r²SCAN gives triclinic Na2SnI4 in P-1 a formation energy of -1.06 eV/atom. optB86b-vdW predicts that Ti2O2NI in P21/m has a formation energy of -2.13 eV/atom. PBE gives tetragonal ZrAsS in P4/nmm a formation energy of -1.12 eV/atom. r²SCAN predicts that trigonal CuScS2 in P3m1 has a formation energy of -1.49 eV/atom. r²SCAN predicts that cubic Nb6AuPb in Pm-3 has a formation energy of -0.01 eV/atom. r²SCAN predicts that tetragonal RbAlF4 in P4/mmm has a formation energy of -3.64 eV/atom. PBEsol predicts that SbS2 in P-3m1 has a formation energy of -0.14 eV/atom. r2SCAN+rVV10 predicts that trigonal ZnC5 in P-3m1 has a formation energy of 0.03 eV/atom.